First-principles data

compound  space group  functional  reflectance (450 nm) [%]  reflectance (550 nm) [%]  reflectance (633 nm) [%]  reflectance (650 nm) [%]
orthorhombic ScIn₂S₄  Imma, No. 74  r2SCAN  24  15  12  13